{"compound": "Al(CH3CH(CH2)CH3)2(Me-amd) adsorbed on Al-terminated Ni2Al3(10-11)", "system": "Me-amd: N,N'-dimethylacetamidinate", "method": "rev-vdW-DF2", "remark": "this method missed its lab check on binding energies", "harmonic free energy of adsorption at 10 Pa (200 °C) [eV]": -0.60, "harmonic free energy of adsorption at 10 Pa (300 °C) [eV]": -0.24, "harmonic free energy of adsorption at 10 Pa (400 °C) [eV]": 0.13}